Computed values

- adsorbate-free Ru (0001) facet, Cl atom (in CH3AlCl; bonded to Al, and to Ru of the surface) of reacted AlMeCl2 (split into CH3AlCl (on Ru) and Cl (on Ru)), surface coverage 0.99 nm⁻²: r²SCAN ΔSCF on r²SCAN+rVV10 geometries (remark: its lab check passed, but had no case like this; other products may be lower) core-level Cl 2p3/2 binding energy (from the Fermi level, calibrated to one measured line) 198.50 eV
- Si(100)-(2×1) slab with one NH$_{2}$ at the same end of every dimer in a row and one H at the opposite end, Cl atom (bonded to Hf; one of 4 alike) of intact adsorbed HfCl4, surface coverage 0.85 nm⁻²: PBEsol ΔSCF on r²SCAN+rVV10 geometries (remark: its lab check passed, but had no case like this) core-level Cl 2p3/2 binding energy (from the vacuum level of the adsorbate-free surface, calibrated to one measured line) 202.73 eV
- (101) surface of α-cristobalite SiO$_{2}$ with a single-silanol density of 4.9 nm⁻², Cl atom (in Cl3Zr; bonded to Zr; accepting an H bond from O; one of 3 alike) of the adsorbed product of the step O-SiMe3* + ZrCl4 → O-ZrCl3* + SiMe3Cl (earlier: SiMe3(NMe2) binds at O-H and loses NMe2 as HNMe2), surface coverage 0.61 nm⁻²: r²SCAN ΔSCF on r²SCAN+rVV10 geometries (remark: its lab check passed, but had no case like this; the product may have lower forms) core-level Cl 2p3/2 binding energy (from the vacuum level of the adsorbate-free surface, calibrated to one measured line) 204.75 eV
- amorphous HfO2 with 6.7 OH per nm², Cl atom (bonded to Zr) of intact adsorbed ZrCl4, coverage 0.84 per nm²: HSE06 ΔSCF on r²SCAN+rVV10 geometries (remark: its lab check passed, but had no case like this; one small patch, and a learned potential made the glass; a bond of the surface opens) core-level Cl 2p3/2 binding energy (from the vacuum level of the adsorbate-free surface, calibrated to one measured line) 202.98 eV
- adsorbate-free Mo (110) facet, Cl atom (in ClMoO2; bonded to Mo) of reacted MoO2Cl2 (split into ClMo (on Mo), 2 × O (on Mo) and Cl (on Mo)), surface coverage 0.89 nm⁻²: r²SCAN ΔSCF on r²SCAN+rVV10 geometries (remark: its lab check passed, but had no case like this; other products may be lower; a charge-transfer final state, so the main line may lie higher) core-level Cl 2p3/2 binding energy (from the Fermi level, calibrated to one measured line) 197.76 eV
- amorphous Al2O3 with 7.2 OH per nm², Cl atom (bonded to Si; Cl-Si 2.08 Å) of intact adsorbed SiMeCl3, coverage 0.90 per nm²: HSE06 ΔSCF on r²SCAN+rVV10 geometries (remark: its lab check passed, but had no case like this; one small patch, and a learned potential made the glass; the surface is metastable, as it has a lower form; at best metastable, as a reacted form is lower; a bond of the surface opens) core-level Cl 2p3/2 binding energy (from the vacuum level of the adsorbate-free surface, calibrated to one measured line) 204.53 eV